Calculated properties

the (110) WAl4 surface [#87] (4.6 Å thick layer) was studied in BLYP, where its work function equals 3.32 eV. the (11-20) SrMg2N2 surface [#164] (5.5 Å thick layer) was studied in DFT (PBE), where its ionization potential equals 3.29 eV.